| compound | symmetry | system | method | remark | result |
|---|---|---|---|---|---|
| SnGe3STeSe2 | Pm, monoclinic | - | AM05 | doubtful: the cell and its end members may not have kept one structure | energy of mixing from SnGe3STe3 and SnGe3SSe3 in the Pm structure -6.652 meV/atom |
| AuCu4 | Immm, orthorhombic | - | DFT-LDA | doubtful: it includes the strain energy of another functional's geometry | energy of formation 0.00 eV per atom |
| B8 AlAs | - | nickel replacing aluminum (Ni_Al), 1/18 substitution | r2SCAN meta-GGA | - | substitution energy 0.83 eV |
| Cu2Ge3O8 | C2/m, monoclinic | (100) surface plane, slab thickness = 4.8 Å | DFT (PBEsol) | not the ground state | surface energy 0.52 J/m² |
| Ti5VAg8 | Cmmm, orthorhombic | - | r2SCAN meta-GGA | not the ground state; doubtful | energy of formation 0.05 eV per atom |
| Ca2SeTe | P4/mmm, tetragonal | arsenic replacing selenium (As_Se), x_As = 10% | DFT-LDA | doubtful: differences from other cells or methods may come from unequal k-meshes, smearings or other settings | largest spin moment on one atom 0.145 μB |
| Y3RhNi | P21/m, monoclinic | - | r2SCAN meta-GGA | - | volume 23.0 Å³ per atom |
| Pd4Au5 | I4/mmm, tetragonal | (100) surface plane, slab thickness = 8.5 Å | SevenNet-l3i5 (machine-learned potential) | - | surface energy 1.36 J/m² |
| Ca2Pd4Ga3Si | P-4m2, tetragonal | - | r2SCAN meta-GGA | - | density of states within about 0.4 eV of the Fermi level 0.443 states/eV per atom |
| Ag2Cu7 | C2/m, monoclinic | (100) surface plane, slab thickness = 10.4 Å | HSE06 hybrid DFT | - | density of states within about 0.2 eV of the Fermi level 0.244 states/eV per atom |
| NaCoF3 | Pnma, orthorhombic | (001) surface plane, slab thickness = 10.7 Å | HSE06 hybrid DFT | not the ground state | ionization potential 6.75 eV |
| TaPd3 | Pmmn, orthorhombic | (001) surface plane, slab thickness = 4.8 Å | r2SCAN meta-GGA | doubtful | density of states within about 0.2 eV of the Fermi level 0.602 states/eV per atom |
| V3Ir2 | Fmmm, orthorhombic | - | MS-PBEl | - | calculated band gap 0.00 eV |
| Ca2Pt4SnSi3 | P-4m2, tetragonal | - | BLYP | - | density of states within about 0.4 eV of the Fermi level 0.429 states/eV per atom |
| Ca3AuAl3Ge2 | P31m, trigonal | neutral germanium-on-aluminum antisite defect (Ge_Al), 27-atom simulation cell, with respect to the elemental phases | r2SCAN meta-GGA | - | defect formation energy 0.68 eV |
| IrBiO4 | P21/c, monoclinic | (001) surface plane, slab thickness = 11.0 Å | r²SCAN+D3(BJ) | - | density of states within about 0.2 eV of the Fermi level 0.549 states/eV per atom |
| TiAu2Cu | P4/mmm, tetragonal | (110) surface plane, slab thickness = 6.3 Å | BEEF-vdW | doubtful | net moment 0.24 μB per atom |
| Sc4RuCu2Ga | R-3m, rhombohedral | neutral gallium-on-scandium antisite defect (Ga_Sc) (next to 4 Cu, 1 Ga, 3 Ru and 6 Sc), 32-atom simulation cell, with respect to the elemental phases | r²SCAN+SOC | - | defect formation energy 0.61 eV |
| Ba2PtZn3Ga4 | P-4m2 | Ag substituting for Pt, 1 in 4 | DFT (PBEsol) | - | substitution energy 1.05 eV |
| VMoO5 | Cm, monoclinic | - | vdW-DF3-opt2 | - | density of states within about 0.4 eV of the Fermi level 0.250 states/eV per atom |
| Y6C3Se2 | C2/m, monoclinic | neutral interstitial boron (B_i), 33-site supercell | r2SCAN meta-GGA | - | density of states within about 0.4 eV of the Fermi level 0.393 states/eV per atom |
| Pd3Ni7 | C2/m | (100) surface, 6.4 Å film | HSE06 hybrid DFT | doubtful: the cells may be in different spin or electronic states, so their differences needn't come from the stated change | net moment 0.78 μB per atom |
| KDP-type H6AsNO4 | - | tin replacing arsenic (Sn_As), 1/4 substitution | r²SCAN+D3(BJ) | doubtful: the cell's symmetry or starting geometry may have kept it from a lower structure | largest spin moment on one atom 0.184 μB |
| TlSe-type InGaSe2 | - | neutral indium-site vacancy (V_In), 32-site supercell | r2SCAN meta-GGA | doubtful: a reported test of magnetic order or of stability may not show what is said of it | largest shift of a host atom 1.770 Å |
| Ni3In | P63/mmc, hexagonal | tungsten replacing indium (W_In), 1/6 substitution | HSE06 hybrid DFT | - | spin polarisation near the Fermi level -10.33 %; net spin moment of the cell 8.562 μB; largest spin moment on one atom 0.716 μB |
| In3Ga3Al4P6Sb4 | Cm, monoclinic | - | PET-OMat-S (machine-learned potential) | - | volume 26.0 Å³ per atom |
| chalcopyrite CuAlTe2 | - | - | HSE06 hybrid DFT | - | shear modulus (Hill average) 25.85 GPa; Young's modulus (Hill average) 66.81 GPa; elastic constant C11 73.67 GPa; elastic constant C12 39.26 GPa; elastic constant C13 44.29 GPa; elastic constant C33 81.40 GPa |
| Hf2As | P4/nmm, tetragonal | - | TPSS | doubtful | reflectance at 589 nm 50.48 %; extinction coefficient at 589 nm 2.849 |
| LuVO4 | C2/c, monoclinic | sodium replacing vanadium (Na_V), 1/4 substitution | TASK | - | net spin moment of the cell 4 μB; largest spin moment on one atom 0.716 μB |
| Zn2SSe | Pmm2, orthorhombic | neutral zinc-on-sulfur antisite defect (Zn_S) (site 1 of 3), 24-atom simulation cell, with respect to the elemental phases | r2SCAN meta-GGA | - | defect formation energy 5.14 eV |
| cubic BaFeO3 | - | indium replacing iron (In_Fe), 1/8 substitution | PBEsol+DMFT | - | largest lasting moment of a d shell in the paramagnet 3.860 μB; largest instantaneous moment of a d shell 4.009 μB |
| MgY2Sc | P4mm, tetragonal | (110) surface plane, slab thickness = 7.4 Å | SCAN+rVV10 | - | work function 3.17 eV |